{"formula": "In2MgSr3", "sg": "P4/mmm", "xc": "r²SCAN", "remark": "doubtful", "density of states N(E) averaged over approximately E_F ± 0.2 eV [states/eV per atom]": 0.668}
{"formula": "Pd5Te (010) surface", "sg": "C2/m", "case": "11.9 Å slab", "xc": "HSE06", "density of states N(E) averaged over approximately E_F ± 0.2 eV [states/eV per atom]": 0.430}